| crystal | symmetry | method | result |
|---|---|---|---|
| ScMo2AlC2 | P63/mmc | r2SCAN | interband contribution to ε_2 at 3 eV 16; interband contribution to ε_2 at 5 eV 13 |
| YMg₈Zn₄ | I4/mmm | r2SCAN | interband contribution to ε_2 at 0.5 eV 107; interband contribution to ε_2 at 0.75 eV 66; interband contribution to ε_2 at 1 eV 51; interband contribution to ε_2 at 1.25 eV 55; interband contribution to ε_2 at 1.5 eV 43; interband contribution to ε_2 at 2 eV 27 |
| Er3Pt2Ga9 | Immm | r2SCAN | interband contribution to ε_2 at 3 eV 18; interband contribution to ε_2 at 5 eV 9.2 |
| YMgCu10 | Pmmm | r2SCAN | interband contribution to ε_2 at 3 eV 9.0; interband contribution to ε_2 at 5 eV 4.3 |
| Sr2Pd3CuSi4 | P-4m2 | r2SCAN | interband contribution to ε_2 at 3 eV 4.7; interband contribution to ε_2 at 5 eV 6.2 |
| RhIrPt₂ | I4̄m2 | r2SCAN | interband contribution to ε_2 at 3 eV 14; interband contribution to ε_2 at 5 eV 4.0 |
| Ba2NiPt6Si | R-3m | r2SCAN | interband contribution to ε_2 at 0.5 eV 40; interband contribution to ε_2 at 0.75 eV 24; interband contribution to ε_2 at 1 eV 23; interband contribution to ε_2 at 1.25 eV 27; interband contribution to ε_2 at 1.5 eV 30; interband contribution to ε_2 at 2 eV 18 |
| Ba₂CuGa₃Sn₄ | P4̄m2 | r2SCAN | interband contribution to ε_2 at 3 eV 16; interband contribution to ε_2 at 5 eV 5.8 |
| RhPt₆Ag | P4/mmm | r2SCAN | interband contribution to ε_2 at 3 eV 12; interband contribution to ε_2 at 5 eV 4.6 |
| TiVAl₆ | P4/mmm | r2SCAN | interband contribution to ε_2 at 3 eV 18; interband contribution to ε_2 at 5 eV 16 |
| SrZnIn | Pnma | r2SCAN | interband contribution to ε_2 at 3 eV 12; interband contribution to ε_2 at 5 eV 4.0 |
| TiPdGe | Pnma | r2SCAN | interband contribution to ε_2 at 0.5 eV 44; interband contribution to ε_2 at 0.75 eV 42; interband contribution to ε_2 at 1 eV 42; interband contribution to ε_2 at 1.25 eV 40; interband contribution to ε_2 at 1.5 eV 36; interband contribution to ε_2 at 2 eV 24 |